Computed values

Rb2CdCr2O8·2H2O (P-1, #2)
functional: r2SCAN meta-GGA
C44: 9.1 GPa
C55: 20.9 GPa
C66: 11.2 GPa
C14: 4.1 GPa
C15: 2.3 GPa
C16: -7.5 GPa